Simulation summary

formula; space group; method; net magnetic moment [μB/atom]
Nb3Mn2Pd; I4_1/amd; r2SCAN; 0.00